Relaxed structures from a DFT study of the reaction O-Si(SiCl3)Cl2* + H2O + NH3 → O-Si(SiCl3)Cl(OH)* + NH3·HCl (co-reactant's ligand exchange; following O-H* + Si2Cl6 → O-Si(SiCl3)Cl2* + HCl; the grafted Si is bonded to one O of the surface; SiCl3 = trichlorosilyl) on α-cristobalite SiO2(101) with 4.9 single silanols per nm²

They can include metastable forms, forms that only their symmetry keeps from distorting, and reference structures, such as a clean host or a free molecule. Many lattices were held, and may come from another functional. Learned potentials proposed many of the starting structures, and made any amorphous part.

A slab (4 Cl, 16 H, 65 O and 34 Si atoms), relaxed in r2SCAN+rVV10 with the first 40 atoms held:
119
Lattice="12.8567 0 0 -2.0524 12.6918 0 0 0 25" pbc="T T F"
H 7.08 2.814 6
H 3.353 5.987 6
H -0.375 9.16 6
H 8.755 12.333 6
H 1.73 0.184 6.474
H 10.859 3.357 6.474
H 7.132 6.53 6.474
H 3.405 9.703 6.474
O 5.86 1.102 7.332
O 2.133 4.275 7.332
O 11.262 7.448 7.332
O 7.535 10.621 7.332
Si 6.589 2.542 7.355
Si 2.862 5.715 7.355
Si -0.866 8.888 7.355
Si 8.264 12.061 7.355
Si 2.254 0.294 7.843
O 9.266 0.518 7.774
Si 11.383 3.467 7.843
O 5.539 3.691 7.774
Si 7.656 6.64 7.843
O 1.812 6.864 7.774
Si 3.929 9.813 7.843
O 10.942 10.037 7.774
O 0 2.816 7.898
O 9.129 5.989 7.898
O 5.402 9.162 7.898
O 1.675 12.335 7.898
Si 5.232 0.017 8.345
O 2.383 1.84 8.29
Si 1.505 3.19 8.345
O 11.512 5.013 8.29
Si 10.634 6.363 8.345
O 7.785 8.186 8.29
Si 6.907 9.536 8.345
O 4.058 11.358 8.29
O 7.806 2.577 8.414
O 4.078 5.75 8.414
O 0.351 8.923 8.414
O 9.48 12.096 8.414
Si 9.109 1.723 8.849
Si 10.781 11.24 8.848
O 10.41 2.678 8.865
Si 5.378 4.891 8.859
O 6.679 5.85 8.865
Si 1.644 8.063 8.85
O 2.955 9.013 8.871
O -0.771 12.191 8.867
O 5.277 0.632 9.839
O 1.557 3.846 9.814
O 10.652 7.021 9.82
O 6.911 10.129 9.847
O 8.948 1.147 10.349
O 1.369 7.489 10.332
O 10.57 10.674 10.346
O 5.204 4.313 10.359
O 0.186 2.097 11.188
O 9.232 5.33 11.221
Si 4.656 0.36 11.301
Si 0.913 3.543 11.255
Si 10.023 6.74 11.274
Si 6.318 9.913 11.331
O 1.861 11.614 11.286
O 5.556 8.498 11.44
O 3.608 1.537 11.649
O -0.152 4.701 11.612
O 9 7.925 11.681
O 5.304 11.127 11.663
Si 1.944 7.603 11.839
Si 9.482 1.372 11.862
Si 5.696 4.497 11.896
O 3.417 6.955 11.862
Si -1.715 10.846 11.85
O -0.248 10.197 11.975
O 10.951 0.748 12.085
O 7.18 3.893 12.108
O 9.588 2.934 12.247
O 5.788 6.049 12.32
O 2.091 9.15 12.301
O -1.587 12.398 12.282
O 5.828 0.408 12.421
Si 12.502 1.097 12.351
O 2.081 3.575 12.372
Si 8.719 4.291 12.362
O 11.207 6.739 12.375
Si 4.876 7.386 12.417
O 7.54 10.002 12.395
Si 1.281 10.544 12.356
Si -0.358 5.838 12.749
O 8.446 0.591 12.824
Si 3.383 2.698 12.76
O 4.673 3.666 12.838
O 0.942 6.799 12.828
Si 8.835 9.107 12.77
O 10.138 10.05 12.836
Si 5.126 12.289 12.771
O -0.137 1.83 13.791
O 8.926 4.983 13.824
O 1.429 11.234 13.825
O 4.675 7.901 13.921
H 0.76 1.774 14.156
O 2.997 2.017 14.19
H 9.83 4.95 14.173
O -0.736 5.128 14.165
O 4.974 11.626 14.238
H -0.408 4.231 14.306
O 8.536 8.492 14.258
H 3.442 1.194 14.422
H 8.622 7.538 14.375
H 5.309 8.431 14.437
H 1.82 10.708 14.528
H 7.173 9.345 15.09
O 6.266 9.564 15.39
Cl 9.107 11.871 15.353
Si 5.694 11.077 15.579
Cl 9.123 1.767 15.868
Si 7.406 12.496 16.3
Cl 4.22 10.959 16.983
Cl 7.671 12.309 18.309

A slab (4 Cl, 16 H, 65 O and 34 Si atoms), relaxed in r2SCAN+rVV10 with the first 40 atoms held:
119
Lattice="12.8567 0 0 -2.0524 12.6918 0 0 0 25" pbc="T T F"
H 7.08 2.814 6
H 3.353 5.987 6
H -0.375 9.16 6
H 8.755 12.333 6
H 1.73 0.184 6.474
H 10.859 3.357 6.474
H 7.132 6.53 6.474
H 3.405 9.703 6.474
O 5.86 1.102 7.332
O 2.133 4.275 7.332
O 11.262 7.448 7.332
O 7.535 10.621 7.332
Si 6.589 2.542 7.355
Si 2.862 5.715 7.355
Si -0.866 8.888 7.355
Si 8.264 12.061 7.355
Si 2.254 0.294 7.843
O 9.266 0.518 7.774
Si 11.383 3.467 7.843
O 5.539 3.691 7.774
Si 7.656 6.64 7.843
O 1.812 6.864 7.774
Si 3.929 9.813 7.843
O 10.942 10.037 7.774
O 0 2.816 7.898
O 9.129 5.989 7.898
O 5.402 9.162 7.898
O 1.675 12.335 7.898
Si 5.232 0.017 8.345
O 2.383 1.84 8.29
Si 1.505 3.19 8.345
O 11.512 5.013 8.29
Si 10.634 6.363 8.345
O 7.785 8.186 8.29
Si 6.907 9.536 8.345
O 4.058 11.358 8.29
O 7.806 2.577 8.414
O 4.078 5.75 8.414
O 0.351 8.923 8.414
O 9.48 12.096 8.414
Si 9.109 1.722 8.852
O 10.409 2.678 8.864
Si 5.379 4.891 8.85
O 6.678 5.85 8.866
Si 1.653 8.066 8.859
O 2.954 9.024 8.866
Si 10.775 11.238 8.852
O -0.773 12.187 8.868
O 5.236 0.647 9.829
O 1.529 3.834 9.824
O 10.667 7.017 9.817
O 6.912 10.167 9.828
O 5.191 4.293 10.339
O 10.53 10.669 10.344
O 8.938 1.16 10.356
O 1.49 7.508 10.371
O 0.101 2.156 11.247
O 9.162 5.381 11.212
Si 9.971 6.784 11.248
Si 4.568 0.439 11.28
Si 0.858 3.589 11.267
O 5.408 8.592 11.314
Si 6.238 9.984 11.278
O 1.714 11.722 11.298
O 3.564 1.663 11.597
O -0.175 4.79 11.588
O 8.961 8.003 11.56
O 5.262 11.237 11.565
Si 9.421 1.41 11.884
Si 5.665 4.538 11.869
Si 1.919 7.715 11.923
Si 11.032 10.854 11.872
O -0.357 10.206 12.031
O 7.136 3.935 12.139
O 10.879 0.781 12.155
O 9.544 2.981 12.234
O 5.778 6.119 12.178
O 3.391 7.125 12.232
O 2.01 9.279 12.328
O -1.677 12.413 12.269
O 5.741 0.482 12.394
Si 12.435 1.122 12.392
O 2.013 3.636 12.401
Si 8.68 4.337 12.362
O 11.121 6.781 12.386
Si 4.95 7.483 12.408
O 7.41 9.986 12.391
Si 1.157 10.65 12.377
Si -0.417 5.909 12.738
Si 8.714 9.096 12.734
Si 5.039 12.349 12.719
O 8.343 0.667 12.83
Si 3.341 2.78 12.753
O 4.611 3.781 12.833
O 0.851 6.911 12.836
O 10 10.074 12.85
O -0.172 1.806 13.848
O 8.908 5.035 13.819
O 1.305 11.4 13.812
O 5.275 8.045 13.912
H 6.226 8.074 14.124
O 8.33 8.317 14.115
O 4.837 11.582 14.114
H 0.733 1.752 14.19
O 3 2.07 14.176
H 9.806 4.965 14.175
O -0.778 5.184 14.151
H -0.388 4.32 14.327
H 8.715 7.442 14.258
H 3.523 1.306 14.446
H 1.318 10.891 14.627
H 4.725 9.134 15.283
Cl 8.332 11.591 15.506
Si 4.789 11.334 15.708
O 4.592 9.766 16.016
Cl 8.683 1.633 16.259
Cl 3.191 12.349 16.515
Si 6.73 12.305 16.558
Cl 7.012 11.937 18.538

A slab (4 Cl, 16 H, 65 O and 34 Si atoms), relaxed in r2SCAN+rVV10 with the first 40 atoms held:
119
Lattice="12.8567 0 0 -2.0524 12.6918 0 0 0 25" pbc="T T F"
H 7.08 2.814 6
H 3.353 5.987 6
H -0.375 9.16 6
H 8.755 12.333 6
H 1.73 0.184 6.474
H 10.859 3.357 6.474
H 7.132 6.53 6.474
H 3.405 9.703 6.474
O 5.86 1.102 7.332
O 2.133 4.275 7.332
O 11.262 7.448 7.332
O 7.535 10.621 7.332
Si 6.589 2.542 7.355
Si 2.862 5.715 7.355
Si -0.866 8.888 7.355
Si 8.264 12.061 7.355
Si 2.254 0.294 7.843
O 9.266 0.518 7.774
Si 11.383 3.467 7.843
O 5.539 3.691 7.774
Si 7.656 6.64 7.843
O 1.812 6.864 7.774
Si 3.929 9.813 7.843
O 10.942 10.037 7.774
O 0 2.816 7.898
O 9.129 5.989 7.898
O 5.402 9.162 7.898
O 1.675 12.335 7.898
Si 5.232 0.017 8.345
O 2.383 1.84 8.29
Si 1.505 3.19 8.345
O 11.512 5.013 8.29
Si 10.634 6.363 8.345
O 7.785 8.186 8.29
Si 6.907 9.536 8.345
O 4.058 11.358 8.29
O 7.806 2.577 8.414
O 4.078 5.75 8.414
O 0.351 8.923 8.414
O 9.48 12.096 8.414
Si 1.647 8.067 8.849
Si 9.108 1.721 8.85
O 10.408 2.678 8.864
Si 5.375 4.889 8.851
O 6.676 5.849 8.869
O 2.959 9.014 8.871
Si 10.781 11.241 8.85
O -0.77 12.192 8.865
O 5.283 0.654 9.826
O 1.566 3.859 9.808
O 10.641 6.993 9.834
O 6.902 10.123 9.85
O 8.945 1.134 10.346
O 5.163 4.288 10.337
O 1.406 7.508 10.345
O 10.586 10.685 10.351
O 0.167 2.134 11.173
Si 0.916 3.567 11.248
Si 4.664 0.37 11.283
O 9.211 5.384 11.333
Si 10.034 6.777 11.316
O 1.905 11.607 11.262
Si 6.348 9.943 11.351
O 5.568 8.528 11.5
O 3.59 1.523 11.631
O -0.127 4.741 11.606
O 9.064 8.007 11.698
O 5.317 11.146 11.674
Si 9.488 1.38 11.854
Si 5.694 4.435 11.859
O 3.435 6.985 11.931
Si 1.957 7.638 11.857
Si -1.701 10.884 11.855
O 7.171 3.814 12.012
O -0.228 10.237 11.98
O 10.956 0.75 12.073
O 9.602 2.946 12.207
Si 12.5 1.123 12.334
O 5.798 5.995 12.28
O 2.116 9.181 12.33
O -1.556 12.445 12.257
O 5.838 0.448 12.395
O 2.087 3.577 12.365
Si 8.68 4.266 12.382
O 11.236 6.753 12.398
Si 4.937 7.348 12.387
O 7.566 10.04 12.4
Si 1.298 10.577 12.358
Si 3.372 2.676 12.75
O 8.455 0.613 12.835
O 4.67 3.64 12.832
Si -0.329 5.856 12.768
O 0.964 6.834 12.843
Si 8.864 9.154 12.828
Si 5.128 12.324 12.767
O 10.158 10.125 12.861
O -0.152 1.865 13.773
O 1.418 11.293 13.82
O 8.694 4.81 13.903
O 4.945 7.86 13.955
H 0.739 1.81 14.15
O 2.991 1.987 14.176
H -0.476 4.179 14.236
O -0.614 5.133 14.19
O 4.906 11.676 14.233
H 9.495 5.209 14.259
O 8.627 8.463 14.262
H 3.358 1.113 14.352
H 2.041 10.93 14.457
H 4.711 7.186 14.602
H 5.803 9.011 14.841
H 8.022 8.921 14.866
O 6.294 9.678 15.379
Cl 9.005 12.009 15.403
Si 5.6 11.127 15.591
Cl 8.915 1.799 15.985
Si 7.287 12.538 16.369
Cl 4.052 11.004 16.935
Cl 7.556 12.293 18.372

A slab (4 Cl, 16 H, 65 O and 34 Si atoms), relaxed in r2SCAN+rVV10 with the first 40 atoms held:
119
Lattice="12.8567 0 0 -2.0524 12.6918 0 0 0 25" pbc="T T F"
H 7.08 2.814 6
H 3.353 5.987 6
H -0.375 9.16 6
H 8.755 12.333 6
H 1.73 0.184 6.474
H 10.859 3.357 6.474
H 7.132 6.53 6.474
H 3.405 9.703 6.474
O 5.86 1.102 7.332
O 2.133 4.275 7.332
O 11.262 7.448 7.332
O 7.535 10.621 7.332
Si 6.589 2.542 7.355
Si 2.862 5.715 7.355
Si -0.866 8.888 7.355
Si 8.264 12.061 7.355
Si 2.254 0.294 7.843
O 9.266 0.518 7.774
Si 11.383 3.467 7.843
O 5.539 3.691 7.774
Si 7.656 6.64 7.843
O 1.812 6.864 7.774
Si 3.929 9.813 7.843
O 10.942 10.037 7.774
O 0 2.816 7.898
O 9.129 5.989 7.898
O 5.402 9.162 7.898
O 1.675 12.335 7.898
Si 5.232 0.017 8.345
O 2.383 1.84 8.29
Si 1.505 3.19 8.345
O 11.512 5.013 8.29
Si 10.634 6.363 8.345
O 7.785 8.186 8.29
Si 6.907 9.536 8.345
O 4.058 11.358 8.29
O 7.806 2.577 8.414
O 4.078 5.75 8.414
O 0.351 8.923 8.414
O 9.48 12.096 8.414
Si 9.11 1.722 8.848
Si 1.648 8.065 8.85
O 10.409 2.679 8.865
Si 5.379 4.892 8.853
O 6.679 5.851 8.866
O 2.955 9.018 8.869
Si 10.778 11.237 8.852
O -0.773 12.19 8.867
O 5.243 0.631 9.841
O 1.537 3.846 9.816
O 10.677 7.019 9.815
O 6.903 10.159 9.838
O 8.949 1.143 10.346
O 1.432 7.476 10.339
O 10.55 10.662 10.343
O 5.203 4.308 10.351
O 0.156 2.131 11.232
O 9.191 5.369 11.202
Si 9.996 6.773 11.25
Si 4.61 0.402 11.308
Si 0.888 3.575 11.262
O 5.47 8.547 11.342
Si 6.282 9.95 11.311
O 1.774 11.679 11.327
O -0.165 4.752 11.605
O 8.989 7.985 11.583
O 3.599 1.615 11.652
O 5.293 11.177 11.669
Si 9.468 1.396 11.86
Si 5.701 4.517 11.88
Si 1.929 7.653 11.867
Si 11.088 10.837 11.862
O -0.302 10.184 11.998
O 10.926 0.76 12.114
O 7.175 3.909 12.12
O 3.402 7.018 12.057
O 9.596 2.968 12.201
O 5.815 6.089 12.245
Si 8.719 4.315 12.346
O 2.075 9.209 12.277
O -1.619 12.396 12.259
O 5.794 0.451 12.414
Si 12.481 1.097 12.372
O 2.059 3.633 12.376
O 11.153 6.762 12.382
Si 4.925 7.426 12.376
O 7.465 9.964 12.411
Si 1.217 10.58 12.385
Si -0.394 5.885 12.742
O 8.403 0.667 12.827
Si 3.369 2.769 12.769
O 4.659 3.743 12.845
O 0.891 6.866 12.828
Si 8.776 9.082 12.76
O 10.059 10.065 12.845
Si 5.101 12.347 12.772
O -0.148 1.78 13.832
O 8.947 4.993 13.811
O 4.995 8.005 13.908
O 1.354 11.191 13.877
H 0.756 1.737 14.178
O 2.971 2.13 14.209
H 9.852 4.941 14.154
O -0.762 5.181 14.164
O 8.442 8.336 14.163
O 4.952 11.714 14.244
H 8.802 7.451 14.297
H 5.873 8.12 14.299
H -0.342 4.338 14.369
H 1.876 10.66 14.503
H 3.527 1.46 14.623
H 3.737 9.023 14.845
O 3.412 9.81 15.331
Si 4.569 10.928 15.589
Cl 6.267 10.045 16.307
Cl 3.837 0.161 16.793
Cl 6.855 1.518 16.912
Si 3.771 12.469 17.14
Cl 3.961 11.797 19.047

A slab (4 Cl, 16 H, 65 O and 34 Si atoms), relaxed in r2SCAN+rVV10 with the first 40 atoms held:
119
Lattice="12.8567 0 0 -2.0524 12.6918 0 0 0 25" pbc="T T F"
H 7.08 2.814 6
H 3.353 5.987 6
H -0.375 9.16 6
H 8.755 12.333 6
H 1.73 0.184 6.474
H 10.859 3.357 6.474
H 7.132 6.53 6.474
H 3.405 9.703 6.474
O 5.86 1.102 7.332
O 2.133 4.275 7.332
O 11.262 7.448 7.332
O 7.535 10.621 7.332
Si 6.589 2.542 7.355
Si 2.862 5.715 7.355
Si -0.866 8.888 7.355
Si 8.264 12.061 7.355
Si 2.254 0.294 7.843
O 9.266 0.518 7.774
Si 11.383 3.467 7.843
O 5.539 3.691 7.774
Si 7.656 6.64 7.843
O 1.812 6.864 7.774
Si 3.929 9.813 7.843
O 10.942 10.037 7.774
O 0 2.816 7.898
O 9.129 5.989 7.898
O 5.402 9.162 7.898
O 1.675 12.335 7.898
Si 5.232 0.017 8.345
O 2.383 1.84 8.29
Si 1.505 3.19 8.345
O 11.512 5.013 8.29
Si 10.634 6.363 8.345
O 7.785 8.186 8.29
Si 6.907 9.536 8.345
O 4.058 11.358 8.29
O 7.806 2.577 8.414
O 4.078 5.75 8.414
O 0.351 8.923 8.414
O 9.48 12.096 8.414
Si 9.109 1.722 8.846
Si 5.376 4.892 8.847
Si 10.773 11.24 8.844
O 10.41 2.678 8.867
O 6.682 5.844 8.867
Si 1.653 8.066 8.856
O 2.955 9.024 8.866
O -0.77 12.183 8.87
O 5.267 0.636 9.835
O 1.535 3.806 9.839
O 10.685 6.987 9.831
O 6.925 10.169 9.832
O 8.939 1.137 10.34
O 5.16 4.291 10.329
O 10.492 10.675 10.331
O 1.478 7.513 10.363
Si 4.649 0.356 11.296
O 0.203 2.069 11.283
Si 0.931 3.519 11.308
O 9.29 5.288 11.263
Si 10.074 6.704 11.294
O 5.605 8.438 11.29
Si 6.338 9.876 11.305
O 1.838 11.616 11.272
O 3.616 1.53 11.678
O -0.114 4.689 11.688
O 9.038 7.888 11.652
O 5.296 11.045 11.708
Si 5.721 4.452 11.837
O -0.3 10.128 11.838
Si 11.083 10.79 11.825
Si 9.483 1.32 11.853
Si 2.005 7.663 11.891
O 10.946 0.667 12.041
O 7.194 3.794 11.957
O 3.485 7.052 12.054
O 9.595 2.874 12.278
Si 8.707 4.223 12.327
O 5.86 6.003 12.252
O 2.086 9.222 12.347
Si 1.185 10.549 12.298
O -1.585 12.329 12.308
O 5.833 0.369 12.398
Si 12.48 1.028 12.385
O 2.107 3.528 12.418
O 11.244 6.702 12.404
Si 5.028 7.385 12.389
O 7.537 9.925 12.388
O 8.44 0.546 12.808
Si 3.43 2.686 12.806
O 4.719 3.662 12.827
Si -0.285 5.858 12.809
O 0.986 6.849 12.834
Si 8.82 9.028 12.781
O 10.119 9.996 12.847
Si 5.124 12.242 12.773
O 8.837 4.943 13.787
O 1.115 11.224 13.801
O 12.572 1.663 13.875
O 5.148 7.993 13.882
H 0.336 11.782 13.929
H 0.582 1.919 14.216
H 6.027 8.18 14.233
O 8.468 8.346 14.212
O 3.127 2.031 14.256
O -0.417 5.248 14.299
O 4.954 11.648 14.272
H 11.764 4.58 14.445
H 8.852 7.478 14.385
H 8.422 4.48 14.525
H 3.816 1.528 14.721
H 2.2 12.003 14.909
Cl 6.619 3.031 15.432
O 2.749 12.62 15.447
Si 4.303 12.185 15.658
Cl 9.443 1.397 15.974
Si 7.453 1.417 16.411
Cl 4.523 10.701 17.028
Cl 7.207 1.698 18.408
